Calculated properties

At the optB88-vdW//rev-vdW-DF2 level, the CH2CCHCO adsorbate on the Al/Ru-terminated RuAl(110) facet (remark: the same calculation in rev-vdW-DF2 missed its lab check) shows a formation energy (against CH4(g), H2O(g) and H2(g)) of 4.31 eV.
According to PBEsol on HSE06 geometries, Au on Si's site next to interstitial Mn in diamond cubic Si [Fd-3m] (charge +1, spin 3/2, about C3v symmetry, nucleus: Mn with 9 Si at 2.51 to 2.77 Å and 1 Au at 2.57 Å, part of the defect and with the most spin) (remark: transition-metal guests' couplings missed their lab check; may be spin-contaminated; sensitive to the k-mesh; the orbital term is left out, and may be large) has an isotropic ⁵⁵Mn hyperfine coupling a of -23.0 MHz and an axial ⁵⁵Mn hyperfine coupling b (A∥ = a + 2b) of -10.3 MHz.
At the HSE06 hybrid DFT level, a C-site vacancy with H added, near the interface of SiO2 on the polar faces of 4H-SiC (depth 3.8 Å in the 4H-SiC, SiO2 on Si-face (0001), interface 1) (remark: one site in one model; the passivant doesn't stay bonded at the defect) shows a net spin moment (charge state -1) of 0.00 μB, a length of the H atom's shortest bond, to C (charge state -1) of 1.105 Å and an intrinsic atomic orbital (IAO) charge of the H atom (charge state -1) of 0.17 e.
According to r2SCAN+rVV10, the band of the scissor of CH2 bonded to C and Zn (one mode per cell) at the reacting site after the step O-SiMe3* + ZnEt2 → O-ZnEt* + SiMe3Et (earlier: SiMe3(NMe2) binds at O-H and loses NMe2 as HNMe2) on (101)-oriented alpha-cristobalite SiO2 with 4.9 Q3 Si-OH surface sites per nm² (simulation cell of 1.6 nm²) (remark: such values missed their lab check in r2SCAN+rVV10; the product may have lower forms) has a harmonic wavenumber of 1459 cm-1.
At the HSE06 hybrid DFT level, antimony replacing gallium in beta-gallium oxide (Ga site, CN = 6 (O), d_avg = 2.00 Å, M = 0 μB (q = +2), 1 μB (q = +1)) (remark: one charge is never the lowest (negative U); the host also self-traps holes; such energies were too low in their lab check) shows a vertical emission energy if radiative (hole capture at charge +1) of 2.39 eV.
According to r2SCAN meta-GGA, C on N's site next to Y on Al's site in wurtzite AlN [P63mc] (charge +3, C1 symmetry, local vibrational mode: the only one, mainly a stretch of N-C) (remark: the structure may be metastable in r2SCAN) has a harmonic wavenumber of 1109 cm-1, a harmonic wavenumber (¹³C in place of ¹²C at the defect's C) of 1085 cm-1 and a harmonic wavenumber (¹⁵N in place of ¹⁴N at an N 1.40 Å from the defect's C) of 1095 cm-1.
At the r2SCAN meta-GGA level, molybdenum segregated at the Ru(0001)∥N-terminated wz-AlN(000-1) coincidence interface (1 solute per 0.76 nm², 4:3 surface unit cell match, twist angle 30°, AlN strain 0.5% and 0.5%) (remark: this method missed its lab check; an idealized interface, with no sites tried inside the AlN; includes a transfer of charge that parted faces wouldn't have) shows a Rice-Wang change in the work of separation per solute atom (negative if embrittling) (solute on the AlN fracture surface) of -0.70 eV and a change in the work of separation per area (solute on the AlN fracture surface) of -0.15 J/m².
At the PBEsol on r2SCAN geometries level, the N recoil in Si2N2O (disilicon dinitride oxide) (sinoite-type, c < b < a setting, 3-coordinated by Si, 200-atom cell, T = 0 K, PKA aimed ~3° off a bond axis, towards the bonded neighbour, 3° from the closest bond direction, 167° from c, passing 0.1 Å from the Si atom 1.7 Å ahead, one run, E_PKA = 74 eV) (remark: not checked against measurements) shows a potential energy over the perfect crystal's (at the trajectory's highest frame) of 51.41 eV.
At the r2SCAN meta-GGA level, a Si dangling bond (backed by two O and one Si) with added Cl near the interface of SiO2 on Si(001) (model 2) (in the amorphous SiO2, 0.9 Å away from interface 1) (remark: one site in one model; the defect moves or rebonds away from this site; the site was built around H, so may be tight; a lower structure may be missing; not checked against measurements) shows a binding energy (positive if bound) relative to a free Cl atom (Fermi level at the VBM of Si) of 2.91 eV, a binding energy (positive if bound) relative to a free Cl atom (Fermi level at mid-gap of Si) of 3.29 eV and a binding energy (positive if bound) relative to a free Cl atom (Fermi level at the CBM of Si) of 3.67 eV.
According to DD-r2SCAN, interstitial platinum in α-alumina [R-3c, no. 167] (μ_tot(q = +3) = 1 μB, μ_tot(q = +2) = 0 μB) (remark: the same atoms are lower as another defect; a lower electronic state was found; such values missed their lab check) has a vertical emission energy if radiative (electron capture at charge +3) of 4.58 eV, a vertical photoionization energy (electron release from charge +2) of 7.99 eV, a vertical emission energy if radiative (hole capture at charge +2) of 2.16 eV and a vertical photoionization energy (hole release from charge +3) of 5.57 eV.
At the RPBE-D3(0) on r2SCAN+rVV10 geometries level, one HCl molecule on free-standing monolayer h-BN with a 16-atom hole (four rings, fused as in pyrene) whose 10 rim atoms each carry one H (the relaxed defect's two sides differ, and one is called the upper) (remark: r2SCAN+rVV10 missed its lab check on the few such cases measured) shows an adsorption energy (in its physisorption well on the upper side, negative if bound) of -0.287 eV.
At the rev-vdW-DF2 level, Al(N(CH3)2)2Br adsorbed at the Al termination of D0₂₃ ZrAl3(110) (remark: this method missed its lab check on binding energies) shows a harmonic free energy of adsorption at 10 Pa (200 °C) of -1.44 eV, a harmonic free energy of adsorption at 10 Pa (300 °C) of -1.12 eV and a harmonic free energy of adsorption at 10 Pa (400 °C) of -0.80 eV.
According to r2SCAN meta-GGA, V_O + 2 H near the a-ZrO2/a-SiO2 interface (in the amorphous ZrO2, 1.2 Å away from interface 1) (remark: one site in one model; the same calculation in HSE06 missed its lab check) has a transition level above valence band of amorphous ZrO2 (+2/0) of 2.73 eV.
According to HISS, a Si vacancy near the interface of HfO2/SiO2 on Si(110) (4.4 Å into the Si from interface 1, the upper (110) face of Si against SiO2, at a site bonded to 4 Si) (remark: one site in one model; a nearby site is lower; a lower state of another sort isn't counted; the same calculation in HSE06 missed its lab check) has an effective correlation energy U (charge +1) of 0.39 eV, an effective correlation energy U (charge 0) of 0.64 eV and an effective correlation energy U (charge -1) of 0.37 eV.
According to LAK ΔSCF on r2SCAN geometries, an O atom (of a hydroxyl; neighbours Ga at 1.86 Å (which has 4 O), Ga at 2.04 Å (5 O); H at 1.007 Å; 1.01 Å from the defect) at interstitial H (charge +1; as a hydroxyl; nearest metals Ga at 2.3 Å, Ga at 2.5 Å, Zn at 2.6 Å, Ga at 2.6 Å and Zn at 3.1 Å) in a-GaZnO (Ga:Zn = 5:1) (remark: a learned potential made the glass; without the cell's charged background, about 0.2 eV higher per unit of positive charge) has a core-level O 1s binding-energy shift (relative to its element's mean in the defect-free film) of 1.01 eV.
At the r2SCAN meta-GGA level, interstitial B at the Σ5 (210)[001] symmetric tilt grain boundary in CsCl-type NiAl (B boundary coverage Γ = 1/(0.37 nm²), extension normal to the boundary at 0 K with the in-plane lattice clamped, bicrystal with 88 sites, least width 5.7 Å and 14 Å between adjacent boundaries) (remark: not checked against measurements; usually a few % past an instability) shows an ideal tensile strength (the highest normal stress) of 19.0 GPa.
At the r2SCAN+rVV10 level, ferroelectric orthorhombic (Pca2_1) Hf0.5Zr0.5O2(111) sandwiched between short-circuited Rh(111) electrodes (6 cation planes thick, ordered alloy, fcc Rh strained to fit the film, abrupt single-domain model, polarization counted from cubic fluorite, polarized from bottom to top, with one O vacancy just above cation plane 4 from the bottom (by its place in the cubic fluorite), on a site that is threefold in the bulk, one per 45 Å², neutral cell) (remark: not checked against measurements; the defect may be spread over several sites) shows a distance from the emptied site to the nearest Zr (after relaxation) of 2.02 Å, a distance from the emptied site to the nearest O (after relaxation) of 1.65 Å and a distance from the emptied site to the nearest Hf (after relaxation) of 2.26 Å.
According to harmonic transition-state theory on rev-vdW-DF2, Ir(acac)(CO)2(a) → Ir(CH3C(O)CC(CH3)O)(CO)2(a) + H(a) over Ir(211) with 2.2 nm⁻² of preadsorbed B (1.82 nm² cell, acac: acetylacetonate) (remark: this method missed its lab check on clean surfaces' barriers; may be too fast, as any rise to the separated fragments isn't counted) has a log10 of the forward rate constant in s⁻¹ (200 °C) of 3.1, a log10 of the forward rate constant in s⁻¹ (300 °C) of 4.7, a log10 of the forward rate constant in s⁻¹ (400 °C) of 5.8 and a log10 of the reaction probability per collision from the gas (300 °C) of 0.0.
At the r2SCAN-D4//ωB97X-D3(BJ) level, the gas-phase dissociative electron attachment e⁻ + As(NEtMe)2(OH) → As(NEtMe)2 + OH⁻ (remark: not checked against measurements) shows a thermochemical threshold energy at 0 K of 1.90 eV.
According to PBEsol on r2SCAN geometries, the recoil ejection of SO2 from the surface of monolayer of MoS2, then modified (S replaced by 2 O: 5.7 per nm²) (T = 0 K, supercell area 1.40 nm², outward normal recoil of the whole SO2 species, with its S atom 0.71 Å deeper than the topmost atom and 2 S–O bonds to the surface) (remark: not checked against measurements) has a frozen-atom removal energy (to take neutral SO2 far away with every atom frozen) of 4.01 eV.
At the RPBE//rev-vdW-DF2 level, the surface step SiClCH3* → CH3* + SiCl* on silicon/titanium-terminated C54-TiSi2(131), cell axes a < b < c shows an activation barrier from the adsorbed reactant of 1.56 eV.
According to LAK with a full core hole on r2SCAN geometries, the O atom (of those within 4 Å) whose 1s level changes most at an O vacancy (charge +2) in amorphous In-Zn oxide (In:Zn = 2:1) (remark: such values missed their lab check; a learned potential made the glass; some sites aren't minima in HSE06; some sites include a lasting rearrangement of the glass) has a scatter (1σ) of the shift of the centroid of the O K-edge absorption (over 35 sites) of 0.23 eV, a shift of the centroid of the O K-edge absorption (relative to the same atom without the defect, mean over the 4 sites where it's bonded to 2 In and 1 Zn) of -0.29 eV, a shift of the centroid of the O K-edge absorption (relative to the same atom without the defect, mean over the 3 sites where it's bonded to 2 In and 2 Zn) of 0.12 eV, a shift of the centroid of the O K-edge absorption (relative to the same atom without the defect, mean over the 4 sites where it's bonded to 3 In) of -0.01 eV, a shift of the centroid of the O K-edge absorption (relative to the same atom without the defect, mean over the 9 sites where it's bonded to 3 In and 1 Zn) of -0.08 eV and a shift of the centroid of the O K-edge absorption (relative to the same atom without the defect, mean over the 12 sites where it's bonded to 4 In) of -0.27 eV.
According to harmonic transition-state theory on rev-vdW-DF2, the reaction HCl* → Cl* + H* on Ni-terminated δ-Ni2Si(100) (axes b < a < c) precovered with 5.7 Cl per nm² (A = 1.05 nm²) (remark: this method missed its lab check on clean surfaces' barriers; an adsorbed state may be short-lived) has a log10 of the forward rate constant in s⁻¹ (200 °C) of 10.4, a log10 of the forward rate constant in s⁻¹ (300 °C) of 11.0 and a log10 of the forward rate constant in s⁻¹ (400 °C) of 11.4.
According to optB88-vdW//rev-vdW-DF2, CH3CCHCCH2 adsorbed on θ-CuAl2(101) (Al/Cu-terminated) (remark: the same calculation in rev-vdW-DF2 missed its lab check) has a formation energy (against CH4(g) and H2(g)) of 5.14 eV.
According to DD-RSH-CAM, iridium replacing yttrium in YAG (YAG) [Ia-3d, no. 230] has a distance from the Ir atom to its nearest neighbour, O (charge +4) of 2.01 Å, a displacement of the Ir atom from the lattice site (charge +4) of 0.00 Å, a distance from the Ir atom to its nearest neighbour, O (charge +3) of 2.06 Å, a displacement of the Ir atom from the lattice site (charge +3) of 0.01 Å, a distance from the Ir atom to its nearest neighbour, O (charge +2) of 2.11 Å and a displacement of the Ir atom from the lattice site (charge +2) of 0.01 Å.
According to LAK on r2SCAN geometries, an In atom (neighbours O at 2.11, 2.15, 2.21, 2.26 and 2.26 Å; H at 1.85 Å; nearest metal Ga at 3.01 Å; 1.85 Å from the defect) at an O vacancy holding one H (charge -1; as H on metal; the missing O was bonded to 2 In and 1 Ga; nearest metals In at 1.9 Å, In at 2.0 Å, Ga at 2.8 Å, In at 3.4 Å and In at 3.4 Å) in amorphous In-Ga oxide (In:Ga = 2:1) (remark: such values missed their lab check, which had only other elements; a learned potential made the glass; it may ionize in a larger cell; metals trap two of the electrons, and in HSE06 such forms are almost never as stable as charge +1; includes a lasting rearrangement of the glass) has a quadrupole coupling C_Q of ¹¹⁵In of 225 MHz and a field-gradient asymmetry η of 0.44.
According to ωB97M-V//r2SCAN+rVV10, aniline adsorbed on GaAs(100)-(2×2), ending in As-S pairs (coverage 0.78 per nm², intact) (remark: not checked against measurements) has an adsorption energy (negative if bound) of -0.75 eV.
According to HSE06 on r2SCAN geometries, Si3Ge (space group P-4m2) in which Tl replaces 2.08% of the Si atoms (7.5×10²⁰ cm⁻³) (long-range-ordered alloy, q = 0 dopant with periodic images, nearest neighbors 2 Si and 2 Ge, r2SCAN lattice of the undoped host, site point group mm2, no SOC) (remark: this method missed its lab check; another form is close in energy, and other methods may prefer it) has a calculated change in the band gap (undoped host with as many holes in jellium) of -0.022 eV, an optical effective mass (undoped host with as many holes in jellium) of 0.343 m_e and a unscreened plasma energy (undoped host with as many holes in jellium) of 1.74 eV.
At the PBEsol ΔSCF on r2SCAN+rVV10 geometries level, an N atom (bonded to 2 C and W, and to Mo of the surface) of intact adsorbed W(NtBu)2(NMe2)2 on bare Mo(110) surface (surface coverage 0.65 nm⁻²) (remark: its lab check passed, but had no case like this; partly dissociated, with a bond stretched by over 18%; at best metastable, as a reacted form is lower) shows a core-level N 1s binding energy (from the Fermi level, calibrated to one measured line) of 398.36 eV.
According to ωB97X-D3(BJ), the gas-phase adduct of SiH2I2 with HN(CH3)2 preceding protonolysis to SiHI2N(CH3)2 and H2 (in the singlet electronic state) has a Si-H distance (bond that the reaction breaks) of 1.47 Å, a Si-H Mayer bond order (bond that the reaction breaks) of 0.94, a H-N distance (bond that the reaction breaks) of 1.02 Å, a H-N Mayer bond order (bond that the reaction breaks) of 0.95, a Si-N distance (bond that the reaction forms) of 2.19 Å and a Si-N Mayer bond order (bond that the reaction forms) of 0.44.
According to transition-state theory on RPBE with r2SCAN+rVV10's prefactor, a single Au atom adsorbed at an A-type, square-microfaceted step of Zn(0001) (remark: the same calculation in r2SCAN+rVV10 missed its lab check on barriers; only a scale, as the barrier is under 3 kT) has a rate per path of hopping on the terrace (250 °C) of 8e+10 s⁻¹ and a rate per path of hopping on the terrace (400 °C) of 1.5e+11 s⁻¹.
According to RPBE//r2SCAN+rVV10, the reaction H2S(g) → S(surface) + H2(g) on bare Rh(111) following sulfur adsorption, 5.4 × 10¹⁴ cm⁻² S added (cell area 0.75 nm²) (remark: r2SCAN+rVV10 missed its lab check; r2SCAN+rVV10's magnetism here may be an artefact) has a mean reaction energy (from zero up to this coverage) of -1.69 eV.